{"compound": "LiBiCl₆", "space_group": "R3̄, No. 148", "system": "Zn_Li, 1/4 substitution", "method": "DFT (PBEsol)", "remark": "doubtful: the moment doesn't fit the electron count, so bands are partly filled on this k-mesh", "total magnetic moment per cell [μB]": 0.868, "largest single-site spin moment (m_max) [μB]": 0.040}
{"compound": "BaAl4", "space_group": "I4/mmm", "method": "SevenNet-0 (machine-learned potential)", "volume [Å^3/atom]": 23.9}
{"compound": "ZnSiN₂ (zinc silicon nitride)", "space_group": "P3m1, No. 156", "system": "neutral Znᵢ, supercell size: 36 atoms", "method": "DFT (PBE)", "maximum change in position of a host atom [Å]": 1.163}
{"compound": "scheelite-type calcium selenate", "system": "N_O, 1/16 substitution", "method": "r2SCAN+D3(BJ)", "total magnetic moment per cell [μB]": 1, "largest single-site spin moment (m_max) [μB]": 0.567}
{"compound": "PtNiAl₂", "space_group": "I4/mmm, No. 139", "method": "DFT (PBEsol)", "electronic DOS in a window of about ±0.4 eV centered on the Fermi energy [states/eV per atom]": 0.412}
{"compound": "Hf2Zr2MoC5", "space_group": "R-3m", "system": "neutral Hf vacancy, 30-atom cell, from the pure elements", "method": "DFT (PBE)", "remark": "doubtful: it includes the strain energy of another functional's geometry", "energy of formation [eV]": 7.77}
{"compound": "NbW2MoSe8", "space_group": "P-6m2", "system": "neutral Se-on-W antisite, 36-atom cell", "method": "r2SCAN+D3(BJ)", "electronic DOS in a window of about ±0.4 eV centered on the Fermi energy [states/eV per atom]": 0.281}
{"compound": "HfZrGe2O8", "space_group": "Pm", "method": "MACE-MPA-0 (machine-learned potential)", "volume [Å^3/atom]": 11.7}